crystal & system & method & center–ligand internuclear distance R(Mg–N) [angstrom] & bond angle ∠(N–Mg–N) [deg] \\
\hline
gaseous Mg(NEtMe)2⁻ & doublet, anion of: bis(ethylmethylamido)magnesium & ωB97X-D3(BJ) & 1.988 & 122 \\